With r²SCAN+rVV10, we obtain for the reaction As-As + H2O → As-OH + H-As of one molecule with one As-As bond in amorphous As2Se3 (at one 2.48 Å bond picked as typical, with the attacked As bonded to 2 Se and 1 As, and the leaving As to 2 Se and 1 As at angles of 87° and 88° to the bond, with the molecule beside it, before it reacts) (remark: a learned potential made the glass) a distance from the attacked As to the leaving As of 2.48 Å, a distance from the attacked As to the molecule's O of 4.56 Å, a distance from the molecule's O to the transferred H of 0.98 Å and a distance from the leaving As to the transferred H of 3.48 Å.